First-principles data

## Ba8Bi4O17 (space group Cm), (010) surface
r2SCAN results
surface formation energy: 0.68 J/m2

## TaW3 (110) surface (space group Fm-3m)
r2SCAN results
surface formation energy: 3.38 J/m2

## Bi14O20(SO4) (space group Cm), (010) surface
r²SCAN+rVV10 results
surface formation energy: 0.80 J/m2

## Zr3Mn2Ga6 (102) surface (space group Pmmn)
r2SCAN results
surface formation energy: 1.58 J/m2